Computed values

r2SCAN run on TiSi2 (space group Cmcm), freestanding [100]-oriented nanowire, 0.45 nm in diameter,, 4-atom TiSi3 repeat unit, axial transport at 300 K (remark: not checked against measurements; partly reconstructed from the ideal cut; magnetic here, unlike the bulk, perhaps spuriously) finished: Sharvin conductance = 1.50 G₀, ballistic conductance per unit cross-sectional area = 0.722 ×10¹⁵ S/m², ballistic conductance per unit area relative to bulk = 1.99, conductivity relative to bulk at the same constant relaxation time = 1.93, majority-spin ballistic conductance fraction G_maj/(G_maj + G_min) = 99 %